{"formula": "IrCo5Al2", "sg": "Amm2", "case": "neutral Al-on-Co antisite (site 1 of 3), 32-atom cell, from the pure elements", "xc": "DFT (r2SCAN)", "remark": "doubtful: the cells may differ in a second way, such as a distortion that only some of them made, so their differences needn't come from the stated change", "formation energy E_f [eV]": -2.29}
{"formula": "MgBi2O6", "sg": "P42/mnm", "case": "Nb substituting for Bi, 1 in 8", "xc": "DFT (r2SCAN)", "a [angstrom]": 4.833, "c-axis length [angstrom]": 9.681, "mean dopant–neighbour distance over the 6 closest atoms [angstrom]": 2.003, "ΔV/V (per-atom volumes) [%]": -1.203}
{"formula": "Rb3CrH6", "sg": "Fm-3m", "case": "(110) surface, 12.3 Å film", "xc": "DFT-PBEsol", "electron affinity (EA) [eV]": 1.64}
{"formula": "ordered In0.6Al0.1Ga0.3P0.2As0.8", "sg": "C2", "xc": "MACE-MPA-0 (machine-learned potential)", "isotropic shear modulus μ (Hill approximation) [GPa]": 25.46, "Young's modulus (Voigt–Reuss–Hill average) [GPa]": 66.73, "highest Γ-point phonon frequency of the simulation cell [cm^-1]": 323.8, "energy relative to the composition-weighted average of In3Al2PAs4 and In3Ga2PAs4 in their Imm2 forms [meV atom⁻¹]": 2.419, "νH": 0.310, "empirical-model Hv [GPa]": 3.845}
{"formula": "Rh5Zn", "sg": "P4/mmm", "xc": "DFT-PBEsol", "volume per atom [Å³/atom]": 13.4}
{"formula": "VMo2", "sg": "Cmcm", "xc": "DFT-PBEsol", "DOS within ~0.2 eV of EF [states/eV per atom]": 0.537, "isotropic shear modulus μ (Hill approximation) [GPa]": 103.9, "Young's modulus (Voigt–Reuss–Hill average) [GPa]": 274.4, "νH": 0.321, "longitudinal acoustic velocity (polycrystalline average) [km/s]": 6.509, "S-wave velocity of the polycrystalline material [km/s]": 3.344}
{"formula": "Cu3AlTe4", "sg": "P-43m", "case": "Ga(Al), substitution level 1/4", "xc": "MACE-MPA-0 (machine-learned potential)", "substitution energy [eV]": 0.64}
{"formula": "Nb3S4", "sg": "P63/m", "case": "Fe(Nb), x_Fe = 16.7%", "xc": "DFT-PBEsol", "DOS within ~0.4 eV of EF [states/eV per atom]": 0.432, "spin polarization near the Fermi level [%]": 0.33, "cell spin magnetic moment [μ_B]": 2.163, "maximum site-projected spin moment [μ_B]": 2.354}
{"formula": "Fr2KAlCl6", "sg": "Fm-3m", "xc": "DFT (r2SCAN)", "computed bandgap [eV]": 5.36}
{"formula": "Y3ZnGa3Ge2(10-10) surface", "sg": "P-62m", "case": "thickness t = 12.2 Å", "xc": "DFT-PBEsol", "computed bandgap [eV]": 0.00}
{"formula": "Pd2Ag5(001) surface", "sg": "C2/c", "case": "thickness t = 3.7 Å", "xc": "DFT-PBEsol", "computed bandgap [eV]": 0.00}
{"formula": "tetragonal silver indium selenide", "case": "Na(Ag), substitution level 1/8", "xc": "PET-OMat-S+D3(BJ) (machine-learned potential)", "substitution energy [eV]": -1.60}
{"formula": "Au2AgIn2Sn", "sg": "P-4m2", "case": "Pd(Sn), substitution level 1/4", "xc": "DFT (r2SCAN)", "a [angstrom]": 4.516, "c-axis length [angstrom]": 6.642, "mean dopant–neighbour distance over the 10 closest atoms [angstrom]": 3.015, "ΔV/V (per-atom volumes) [%]": -2.532}
{"formula": "rock-salt gallium nitride", "case": "Ge(Ga), substitution level 1/27", "xc": "DFT (r2SCAN)", "a [angstrom]": 4.227, "mean dopant–neighbour distance over the 6 closest atoms [angstrom]": 2.058, "ΔV/V (per-atom volumes) [%]": 0.692}
{"formula": "CuGa2Te4(101) surface", "sg": "I-42m", "case": "thickness t = 10.3 Å", "xc": "r2SCAN+D4+SOC", "remark": "doubtful: it includes the strain energy of another functional's geometry", "surface energy [J m⁻²]": 0.53}
{"formula": "Zr8NO3", "sg": "C2/m", "case": "V(Zr)^× (site 2 of 3), 36-atom host supercell", "xc": "hybrid DFT (HSE06)", "DOS within ~0.4 eV of EF [states/eV per atom]": 0.356}